Computed values

formula  space group  method  remark  offset of the lowest direct bandgap above the fundamental bandgap in one-shot GW before excitonic corrections [eV]
monoclinic K2Mg2O3  P21/c, monoclinic  G0W0 from r2SCAN  -  0.00
Nd2NCl2F  Ibam  G0W0 from r2SCAN  4f levels left out  0.12
rhombohedral Li2ZrTeO6  R3, rhombohedral  G0W0 from r2SCAN  -  0.35
alpha-molybdic anhydride  Pnma, orthorhombic  G0W0 from r2SCAN  -  0.98